Simulation summary

| formula | symmetry | functional | volume-normalized absorption cross section of a small nanosphere in water (400–700 nm) [μm²/μm³] | volume-normalized absorption cross section of a small nanosphere in water (700–1350 nm) [μm²/μm³] |
|---|---|---|---|---|
| Hf2Fe2Al | Cmmm | r²SCAN | 13 | 4.5 |
| Fe4CoGe2 | R-3m | r²SCAN | 16 | 6.0 |
| Cu2InTe3 | #44 | r2SCAN+rVV10 | 9.3 | 16 |
| CaGa | #63 | r²SCAN | 27 | 4.1 |
| PdZr5 | #65 | r²SCAN | 16 | 4.0 |
| Al2Pd5Zn | #139 | r²SCAN | 24 | 5.1 |
| NNbSnTi2 | #63 | r²SCAN | 15 | 5.1 |
| Ni2Sr2Zn | #15 | r²SCAN | 24 | 6.5 |
| CuAuAl | Ama2 | r²SCAN | 17 | 4.9 |
| AgSn2Sr | #63 | r²SCAN | 14 | 6.1 |
| Ag9Al2Sr3 | #71 | r²SCAN | 27 | 3.8 |
| InTi3 | #139 | r²SCAN | 14 | 4.1 |
| Ni8As | I4/mmm | r²SCAN | 16 | 3.4 |
| Sc4Ni3Si | Pmm2 | r²SCAN | 18 | 5.2 |
| Rb2Mg5Pb3 | I4/mmm | r²SCAN | 10 | 2.8 |
| GaIr5 | #65 | r²SCAN | 9.0 | 2.5 |
| GaRu3Sc4 | #166 | r²SCAN | 15 | 5.9 |
| Mo13Ta3 | #38 | r²SCAN | 9.9 | 3.9 |
| PaRuAsH | P4/nmm | r²SCAN | 10 | 4.7 |
| Ni5V4 | #139 | r²SCAN | 8.7 | 3.1 |
| In3SeTe2 | #139 | r2SCAN+rVV10 | 8.9 | 18 |
| HfV6P4 | P-6m2 | r²SCAN | 13 | 4.4 |
| ordered Mg0.5Zn1.5Ag | #69 | r²SCAN | 9.7 | 3.3 |
| Ta4ZnB | P4/mcc | r²SCAN | 13 | 4.2 |